## DyP5 in P21/m, at 300 K
DFT (r2SCAN) results
a-axis κ_ph within one 100 nm crystallite: 3.2 W/(m·K)
κ_L ∥ b (within one 100 nm grain): 5.2 W/(m·K)
lattice thermal conductivity along the c axis within a single 100 nm grain: 4.0 W/(m·K)

## Ca4Bi2Te in I-42d, #122, temp. 600 K
r²SCAN+rVV10 results
a-axis κ_ph within one 100 nm crystallite: 0.65 W/(m·K)
κ_L ∥ b (within one 100 nm grain): 0.65 W/(m·K)
lattice thermal conductivity along the c axis within a single 100 nm grain: 0.68 W/(m·K)

## Cu2MgSiSe2S2 in C2, #5, temp. 600 K
DFT (r2SCAN) results
a-axis κ_ph within one 100 nm crystallite: 1.3 W/(m·K)
κ_L ∥ b (within one 100 nm grain): 1.3 W/(m·K)
lattice thermal conductivity along the c axis within a single 100 nm grain: 1.4 W/(m·K)

## AgInSnSe4 in Imma, #74, temp. 300 K
r²SCAN+rVV10 results
a-axis κ_ph within one 100 nm crystallite: 1.0 W/(m·K)
κ_L ∥ b (within one 100 nm grain): 1.2 W/(m·K)
lattice thermal conductivity along the c axis within a single 100 nm grain: 1.1 W/(m·K)

## Ba3Nb2MoO9 in P-3m1, at 300 K
r²SCAN+U results
remark: metallic, and in good metals electrons carry most of the heat; the lattice part leaves out scattering by electrons, so may be too high
a-axis κ_ph within one 100 nm crystallite: 5.5 W/(m·K)
κ_L ∥ b (within one 100 nm grain): 5.5 W/(m·K)
lattice thermal conductivity along the c axis within a single 100 nm grain: 5.6 W/(m·K)

## ordered Mg0.5Zn0.5Se0.5S0.5 in R3m, #160, temp. 300 K
DFT (r2SCAN) results
a-axis κ_ph within one 100 nm crystallite: 10 W/(m·K)
κ_L ∥ b (within one 100 nm grain): 10 W/(m·K)
lattice thermal conductivity along the c axis within a single 100 nm grain: 5.7 W/(m·K)

## RbCr(SO4)2 in P-3, at 300 K
r²SCAN+U results
a-axis κ_ph within one 100 nm crystallite: 2.5 W/(m·K)
κ_L ∥ b (within one 100 nm grain): 2.5 W/(m·K)
lattice thermal conductivity along the c axis within a single 100 nm grain: 0.72 W/(m·K)

## zircon-type thulium vanadate, temp. 600 K
DFT (r2SCAN) results
a-axis κ_ph within one 100 nm crystallite: 2.9 W/(m·K)
κ_L ∥ b (within one 100 nm grain): 2.9 W/(m·K)
lattice thermal conductivity along the c axis within a single 100 nm grain: 3.8 W/(m·K)